Computed values

At the TASK level, interstitial-type O defect near the boundary of non-crystalline Al<sub>2</sub>O<sub>3</sub> on non-crystalline SiO<sub>2</sub> (5.5 Å from interface 2 in a-Al<sub>2</sub>O<sub>3</sub>, bonded to 1 O for q = +2 and to 2 Al for q = -2) (remark: one site in one model; a metastable level in HSE06; includes a wider rearrangement of the stack; the defect moves or rebonds away from this site; not converged with the cell's size; its depth differs with its charge; the same calculation in HSE06 missed its lab check) shows a defect level (0/-1) above E<sub>V</sub> of a-Al<sub>2</sub>O<sub>3</sub> of 1.75 eV.